FeIr4Al3 (P4/mmm) by PBEsol+DMFT → calculated band gap 0.00 eV